Formula & Space group & Method & Compression modulus [GPa] \\
\hline
MgRuSi2O6 & C2/m & DFT-PBEsol & 122 \\
trigonal GaAl$_3$P$_3$Sb & #156 & DFT-PBEsol & 74 \\
tetragonal TiNb$_2$Al & #131 & MACE-MPA-0 (machine-learned potential) & 137 \\
Nb2VMo & Fm-3m & BLYP & 180 \\
tetragonal EuCuCoP$_2$ & #119 & DFT-r2SCAN & 76 \\
cubic Ti$_3$Ir & #225 & MACE-MPA-0 (machine-learned potential) & 185 \\
tetragonal Ta$_3$Nb$_2$Rh & #123 & DFT-PBEsol & 216 \\
cubic TiCu$_5$ & #216 & MACE-MPA-0 (machine-learned potential) & 135 \\